crystal  case  functional  remark  result
Zn2SiO4 (amorphous)  reaction Zn-O + H2O → Zn-OH + H-O of one molecule with one Zn-O bond, reaction at one typical 1.9 Å bond, where the attacked Zn has 4 O ligands and the departing O binds 1 Si and 2 Zn at 113° and 119° to that bond  r2SCAN+rVV10  a learned potential made the glass; other bonds change too; rough, as the saddle's unstable mode wasn't resolved; the attacked bond doesn't fully break; includes a lasting rearrangement of the glass; a higher saddle may lie on the way  ΔZPE‡ relative to the separated gas molecule and glass host 0.10 eV
amorphous Hf2Si2O5N2  reaction Hf-N + H2O → Hf-OH + H-N of one molecule with one Hf-N bond, at one 2.08 Å bond picked for a low transition state and for a low product, with the attacked Hf bonded to 3 N and 2 O, and the leaving N to 1 Si and 2 Hf at angles of 97° and 117° to the bond  r2SCAN+rVV10  a learned potential made the glass; other bonds change too; the attacked bond doesn't fully break  ΔZPE‡ relative to the separated gas molecule and glass host -0.01 eV; ZPE correction to the reaction energy (from the gas-phase molecule and pristine glass) 0.12 eV
LaAlO3 (amorphous)  reaction La-O + H2O → La-OH + H-O of one molecule with one La-O bond, one reaction site selected for a low transition state, bond length 2.5 Å, 6 O on the attacked La, 1 Al and 3 La on the leaving O, angles to that bond at O of 91°, 111° and 141°  r2SCAN+rVV10  a learned potential made the glass; other bonds change too; the attacked bond doesn't fully break  ΔZPE‡ relative to the separated gas molecule and glass host 0.00 eV; ZPE correction to the reaction energy (from the gas-phase molecule and pristine glass) 0.09 eV
HfO2 (amorphous)  reaction Hf-O + NH3 → Hf-NH2 + H-O of one molecule with one Hf-O bond, breaking one 1.92 Å bond picked so that both TS and product lie low in energy, where the target Hf has 7 bonds to O and the outgoing O has 2 to Hf meeting at 113°  r2SCAN+rVV10  a learned potential made the glass; other bonds change too; the attacked bond doesn't fully break  ΔZPE‡ relative to the separated gas molecule and glass host 0.03 eV; ZPE correction to the reaction energy (from the gas-phase molecule and pristine glass) 0.13 eV
porous organosilicate glass (SiCOH) with a CH3:Si ratio of 2:3 (Si27C18O45H54 model)  reaction Si-O + HCl → Si-Cl + H-O of one molecule with one Si-O bond, one bond selected for low E_TS, r = 1.64 Å, θ(Si–O–Si) = 133°, nearest neighbors of attacked Si: 3 O and 1 C, of leaving O: 2 Si  r2SCAN+rVV10  the glass is a bond-switching model; rough, as the saddle's unstable mode wasn't resolved; a higher saddle may lie on the way  ΔZPE‡ relative to the separated gas molecule and glass host 0.11 eV
native copper oxide modeled as Cu2O(100) with 5.6 bridging OH nm⁻²  reaction OH* + AcOH → OAc* + H2O (AcOH = acetic acid), 1.43 nm² supercell  r2SCAN+rVV10  -  ZPE correction to E_TS (reference: separated reactants) -0.01 eV
a-SiC:H (42 at.% H, Si40C44H60)  reaction Si-Si + H2O → Si-OH + H-Si of one molecule with one Si-Si bond, for one 2.31 Å bond taken as typical, with Si (coordinated to 2 C and 2 Si, at 103°, 113° and 114° to the bond) displaced from the attacked Si (coordinated to 1 H, 2 C and 1 Si)  r2SCAN+rVV10  the glass is a bond-switching model; other bonds change too  ΔZPE‡ relative to the separated gas molecule and glass host -0.05 eV
clean Si(001)-2×1  reaction SiH2(g) → SiH2* (addition to dangling bonds; the Si atom bridges the two sites) at neighbouring atoms of two dimers in one row (bare Si and bare Si), 2.36 nm² cell  r2SCAN+rVV10  a structure isn't fully relaxed  ZPE contribution to the saddle-point energy relative to the separated reactants 0.12 eV
hydrogenated amorphous silicon carbonitride (SiCN:H) with 39% H (modelled as Si36N22C28H54)  reaction Si-CH3 + HF → Si-F + CH4 of one molecule with one Si-CH3 bond, at one 1.85 Å bond picked for a low product, with the attacked Si bonded to 2 N and 2 C, and the leaving C to 3 H and 1 Si at angles of 108°, 110° and 114° to the bond  r2SCAN+rVV10  the glass is a bond-switching model; the highest of 2 saddles  ΔZPE‡ relative to the separated gas molecule and glass host 0.02 eV
amorphous ZrSiO4  reaction Si-O + H2O → Si-OH + H-O of one molecule with one Si-O bond, at one 1.64 Å bond picked as typical, with the attacked Si bonded to 4 O, and the leaving O to 1 Si and 2 Zr at angles of 113° and 132° to the bond  r2SCAN+rVV10  a learned potential made the glass; other bonds change too; the highest of 3 saddles; the H passes by way of another atom; a higher saddle may lie on the way  ΔZPE‡ relative to the separated gas molecule and glass host 0.03 eV
CH2-bridged OSG (SiCOH) with CH2 at 25% of the bridging sites (modeled as Si32C16O48H32)  reaction Si-O + HCl → Si-Cl + H-O of one molecule with one Si-O bond, one bond selected for low E_TS, r = 1.63 Å, θ(Si–O–Si) = 134°, nearest neighbors of attacked Si: 2 O and 2 C, of leaving O: 2 Si  r2SCAN+rVV10  the glass is a bond-switching model; the attacked bond doesn't fully break  ΔZPE‡ relative to the separated gas molecule and glass host 0.11 eV; ZPE correction to the reaction energy (from the gas-phase molecule and pristine glass) 0.15 eV
Si-rich hydrogenated amorphous silicon nitride (a-SiN:H, 13 at.% H, Si52N56H16 supercell)  reaction Si-Si + H2O → Si-OH + H-Si of one molecule with one Si-Si bond, at one representative 2.5 Å bond, attacked Si coordinated to 3 N and 1 Si, leaving Si coordinated to 3 N and 1 Si at 81°, 109° and 133° to that bond  r2SCAN+rVV10  the glass is a bond-switching model; the attacked bond doesn't fully break  ΔZPE‡ relative to the separated gas molecule and glass host -0.03 eV; ZPE correction to the reaction energy (from the gas-phase molecule and pristine glass) 0.08 eV
GeO2 (amorphous)  reaction Ge-O + H2 → Ge-H + H-O of one molecule with one Ge-O bond, breaking one 1.77 Å bond picked so that both TS and product lie low in energy, where the target Ge has 4 bonds to O and the outgoing O has 2 to Ge meeting at 114°  r2SCAN+rVV10  a learned potential made the glass; reducing the cations instead may be far more favourable  ΔZPE‡ relative to the separated gas molecule and glass host 0.11 eV; ZPE correction to the reaction energy (from the gas-phase molecule and pristine glass) 0.25 eV
clean silicon (001) 2×1 surface with one antimony atom just beneath the site  reaction AsH3(g) → AsH2* + H* (dissociative adsorption) at the two atoms of one dimer (bare Si and bare Si), 2.36 nm² surface cell  r2SCAN+rVV10  -  ZPE contribution to the saddle-point energy relative to the separated reactants -0.01 eV; zero-point energy correction to the reaction energy from the separated reactants to the product 0.07 eV
Al2SiO5 (amorphous)  reaction Si-O + NH3 → Si-NH2 + H-O of one molecule with one Si-O bond, one bond selected for low product energy, r = 1.6 Å, CN(attacked Si) = 4 O, CN(leaving O) = 1 Si + 1 Al, angle at the leaving atom 156°  r2SCAN+rVV10  a learned potential made the glass; other bonds change too; the highest of 3 saddles; rough, as the saddle's unstable mode wasn't resolved; a higher saddle may lie on the way  ΔZPE‡ relative to the separated gas molecule and glass host 0.14 eV
non-crystalline SiOCN with 11 atom % H (represented by Si40O40N18C10H14)  reaction Si-C + NH3 → Si-NH2 + H-C of one molecule with one Si-C bond, one representative site, d(Si–C) = 1.84 Å, attacked Si bound to 1 O + 3 C, leaving C to 2 H + 2 Si, ∠Si–C–X = 105°, 109°, 114°  r2SCAN+rVV10  the glass is a bond-switching model  ΔZPE‡ relative to the separated gas molecule and glass host -0.02 eV; ZPE correction to the reaction energy (from the gas-phase molecule and pristine glass) 0.13 eV
bare MgO(100)  etch step COF2(g) → COF (on 1 Mg and 1 O) + F (on 2 Mg) (COF2 breaking its C-F bond), 1.41 nm² cell  r2SCAN+rVV10  the saddle covers only a later part of the step; the saddle may be that of another motion  vibrational zero-point correction to the saddle-point energy relative to the infinitely separated reactants 0.03 eV
hydroxylated wurtzite ZnO(0001), OH_br density = 5.6 nm⁻² (br = bridging)  reaction O-H* + SiH2Cl2 → O-SiH2Cl* + HCl (first ligand exchange), 1.08 nm² surface cell  r2SCAN+rVV10  the polar slab has an unscreened field; the saddle covers only part of the step  ZPE contribution to the saddle-point energy relative to the separated reactants 0.06 eV
non-crystalline SiBCN with 8 atom % H (represented by Si28B24N54C8H10)  reaction Si-C + H2O → Si-OH + H-C of one molecule with one Si-C bond, one bond chosen for a low TS, 1.93 Å long, coordination 3 N + 1 C at the attacked Si and 2 B + 2 Si at the leaving C, angles to the bond at that C 95°, 112°, 129°  r2SCAN+rVV10  the glass is a bond-switching model; other bonds change too; this glass's gap and easiest reactions may be those of defects; a higher saddle may lie on the way  ΔZPE‡ relative to the separated gas molecule and glass host 0.13 eV
amorphous MgSiO3  reaction Si-O + NH3 → Si-NH2 + H-O of one molecule with one Si-O bond, at one 1.62 Å bond picked as typical, with the attacked Si bonded to 4 O, and the leaving O to 1 Si and 3 Mg at angles of 80°, 128° and 139° to the bond  r2SCAN+rVV10  a learned potential made the glass; other bonds change too; the highest of 3 saddles; counted from a lower form of the glass  ΔZPE‡ relative to the separated gas molecule and glass host 0.08 eV
HfSiO4 (amorphous)  reaction Si-O + H2 → Si-H + H-O of one molecule with one Si-O bond, site selected as typical, Si–O distance 1.61 Å, first shell of 4 O for the attacked Si and 2 Si for the leaving O, Si–O–Si = 136°  r2SCAN+rVV10  a learned potential made the glass; the highest of 2 saddles; the attacked bond doesn't fully break; a higher saddle may lie on the way  ΔZPE‡ relative to the separated gas molecule and glass host 0.12 eV
silicon (amorphous, hydrogenated, 10 at.% H, cell formula H12Si108)  reaction Si-Si + H2 → Si-H + H-Si of one molecule with one Si-Si bond, at one 2.43 Å bond picked for a low product, with the attacked Si bonded to 4 Si, and the leaving Si to 4 Si at angles of 62°, 91° and 119° to the bond  r2SCAN+rVV10  a learned potential made the glass; some cells of the glass have a lower form; the highest of 2 saddles; a higher saddle may lie on the way  ΔZPE‡ relative to the separated gas molecule and glass host 0.06 eV
OH-terminated amorphous Al2O3 (7.2 OH nm⁻²)  reaction C6H6N* + H2 → aniline + H* at a full inhibitor layer of aniline (bound by aniline + OH* → C6H6N* + H2O; 4.5 per nm²), 1.11 nm² supercell  r2SCAN+rVV10  one patch of a glass that a learned potential made; the slab has a lower form  ZPE correction to E_TS (reference: separated reactants) 0.14 eV
BPSG (Si28B6P4O75 model, Si:B:P = 14:3:2)  reaction P-O + H2O → P-OH + H-O of one molecule with one P-O bond, one representative bond, r = 1.56 Å, attacked atom P (neighbors O ×4), leaving atom O (neighbors P ×1, Si ×1, bond angle 151°)  r2SCAN+rVV10  the glass is a bond-switching model; other bonds change too; the highest of 2 saddles; the H passes by way of another atom; a higher saddle may lie on the way  ΔZPE‡ relative to the separated gas molecule and glass host 0.01 eV
hydroxylated (001) surface of anatase TiO2, bearing 4.7 terminal OH groups per square nanometre  reaction O-H* + TiCl4 → O-TiCl3* + HCl (first ligand exchange), 1.28 nm² surface cell  r2SCAN+rVV10  other bonds change too  ZPE contribution to the saddle-point energy relative to the separated reactants -0.07 eV; zero-point energy correction to the reaction energy from the separated reactants to the separated products -0.11 eV
amorphous SiO2 with one OH group to six Si (modelled as Si36O75H6)  reaction Si-O + HCl → Si-Cl + H-O of one molecule with one Si-O bond, at one 1.64 Å bond picked for a low transition state, with the attacked Si bonded to 4 O, and the leaving O to 2 Si at an angle of 125° to the bond  r2SCAN+rVV10  the glass is a bond-switching model; the highest of 2 saddles; rough, as the saddle's unstable mode wasn't resolved; a higher saddle may lie on the way  ΔZPE‡ relative to the separated gas molecule and glass host 0.09 eV
β-Si3N4(0001) with 6.0 OH and 6.0 NH per nm²  etch step (*N)2SiF2 + HF(g) + NH3(g) → (*N)SiF3 + *NH + NH3(g) (HF breaking the Si-N back bond, with NH3 as the proton's relay; once the site has reacted with 1 HF; the site also has a dative bond to *NH2), 1.50 nm² cell  r2SCAN+rVV10  the saddle covers only a later part of the step; the surface is metastable, as it has a lower form  vibrational zero-point correction to the saddle-point energy relative to the infinitely separated reactants 0.19 eV
amorphous SiOₓ with x = 1.5 (modelled as Si44O66)  reaction Si-Si + HF → Si-F + H-Si of one molecule with one Si-Si bond, at one 2.32 Å bond picked as typical, with the attacked Si bonded to 3 O and 1 Si, and the leaving Si to 2 O and 2 Si at angles of 97°, 109° and 130° to the bond  r2SCAN+rVV10  the glass is a bond-switching model; other bonds change too; the highest of 2 saddles; leaves out any barrier to the bond's final parting; a higher saddle may lie on the way  ΔZPE‡ relative to the separated gas molecule and glass host -0.06 eV
amorphous Ta3N5  reaction Ta-N + H2O → Ta-OH + H-N of one molecule with one Ta-N bond, at one 2.09 Å bond picked as typical, with the attacked Ta bonded to 5 N, and the leaving N to 4 Ta at angles of 97°, 99° and 148° to the bond  r2SCAN+rVV10  a learned potential made the glass; other bonds change too; the attacked bond doesn't fully break  ΔZPE‡ relative to the separated gas molecule and glass host -0.01 eV; ZPE correction to the reaction energy (from the gas-phase molecule and pristine glass) 0.09 eV
clean silicon (001) 2×1 surface with one carbon atom just beneath the site  reaction PH3(g) → PH2* + H* (dissociative adsorption) at the two atoms of one dimer (bare Si and bare Si), 2.36 nm² surface cell  r2SCAN+rVV10  -  ZPE contribution to the saddle-point energy relative to the separated reactants 0.00 eV; zero-point energy correction to the reaction energy from the separated reactants to the product 0.06 eV
hydroxylated α-cristobalite SiO2(101) with 4.9 single silanols per nm²  reaction O-SiH(NMe2)2* + OH → O-Si(NMe2)2(OH)* + H (ligand's substitution by a radical; following O-H* + SiH(NMe2)3 → O-SiH(NMe2)2* + HNMe2; the grafted Si is bonded to one O of the surface), 1.63 nm² surface cell  r2SCAN+rVV10  -  ZPE contribution to the saddle-point energy relative to the separated reactants 0.02 eV; zero-point energy correction to the reaction energy from the separated reactants to the separated products -0.08 eV
SnF4(001)  ligand transfer F* + Al(CH3)3 → CH3* + AlF(CH3)2, which hands CH3 to a top Sn atom (originally bonded to 6 F), 1.65 nm² cell  r2SCAN+rVV10  -  change in zero-point energy from the separated reactants to the transition state 0.07 eV; zero-point energy correction to the reaction energy, from separated reactants to separated products 0.05 eV